First-principles data

1. TiPt3, thin film exposing the (100) face, about 8 Å thick, with Ir for the outermost Pt: LDA vacuum work function 4.5 eV
2. monoclinic PtNiZn3(001) surface in #15, 4.3 Å film: SG4 vacuum work function 4.5 eV
3. BaCoSi2, thin film exposing the (100) face, about 10 Å thick (on the ordered crystal's own axes), with Ca for the outermost Ba: PBEsol vacuum work function 3.9 eV
4. tetragonal RuRh4Al5(101) surface in #123, 11.7 Å film: HSE06 vacuum work function 3.8 eV
5. hexagonal BaCu2In(10-10) surface in #194, 7.8 Å film: PBEsol vacuum work function 3.0 eV
6. TiTe4, (110) film, about 14 Å thick: r²SCAN vacuum work function 4.4 eV
7. tetragonal Ti2IrGe2(100) surface in #128, 12.8 Å film: r2SCAN+SOC vacuum work function 4.0 eV
8. orthorhombic V3B4(010) surface in #71, 6.0 Å film: HSE06 vacuum work function 4.2 eV
9. In2S2Se, neutral selenium vacancy (V_Se) in a sheet, 35-atom cell: PBEsol+D3 vacuum work function 5.3 eV
10. Sc5Co2 in C2/c, (001) surface, 9.5 Å film: HSE06 vacuum work function 3.3 eV
11. orthorhombic TaIr(001) surface in #51, 9.6 Å film: PBEsol vacuum work function 4.3 eV
12. orthorhombic TaW2Mo(010) surface in #44, 9.0 Å film: PBEsol vacuum work function 4.8 eV
13. SrAgCu, thin film exposing the (11-20) face, about 11 Å thick, with Cd for the outermost Ag: HSE06 vacuum work function 3.3 eV
14. Sc2Ge in P4/nmm, (101) surface, 10.6 Å film: HSE03 vacuum work function 2.5 eV
15. orthorhombic Pd2Ge3(001) surface in #62, 6.3 Å film: optB88-vdW vacuum work function 4.5 eV
16. In2Po5, indium-site tin (Sn_In) in a sheet, 1 in 10: BEEF-vdW vacuum work function 4.3 eV
17. tetragonal Rh4Pt(001) surface in #87, 7.6 Å film: r2SCAN+SOC vacuum work function 5.2 eV
18. tetragonal CoAgAl2(100) surface in #119, 11.0 Å film: PBEsol vacuum work function 4.2 eV
19. tetragonal LaRh4Sn6(001) surface in #121, 9.6 Å film: HSEsol vacuum work function 4.6 eV
20. tetragonal Ta4MnSi(101) surface in #124, 7.8 Å film: TASK vacuum work function 3.8 eV
21. Li2CuSn2, thin film exposing the (001) face, about 10 Å thick, with Zn for the outermost Li: r²SCAN vacuum work function 4.4 eV
22. monoclinic Ac2Cu2O5(001) surface in #12, 9.8 Å film: r²SCAN vacuum work function 2.3 eV
23. monoclinic SrCoTeO5(010) surface in #15, 9.4 Å film: PBEsol vacuum work function 4.7 eV
24. LaIrAuGa2 in P4/nmm, (100) surface, 8.6 Å film: HSE06 vacuum work function 3.6 eV
25. trigonal TiTa6Nb2(10-10) surface in #164, 8.0 Å film: rev-vdW-DF2 vacuum work function 4.2 eV
26. LaZrCu in Cmcm, (001) surface, 9.9 Å film: PBEsol vacuum work function 3.4 eV
27. tetragonal LaNi2GeSb(110) surface in #129, 8.6 Å film: r²SCAN vacuum work function 4.0 eV
28. hexagonal SrGa5(11-20) surface in #191, 11.4 Å film: HSE06 vacuum work function 3.3 eV
29. cubic Fr2NbBr6(111) surface in #225, 12.4 Å film: r²SCAN vacuum work function 4.0 eV
30. HfTa2TiSe8 in Cm, sheet, 1 layer: HSE06+D3(BJ) vacuum work function 5.0 eV
31. orthorhombic LaZn5Ga2(100) surface in #71, 10.1 Å film: PBEsol vacuum work function 4.2 eV
32. hexagonal ordered ScTe0.5S0.5(11-20) surface in #194, 9.5 Å film: v2-sregTM vacuum work function 3.4 eV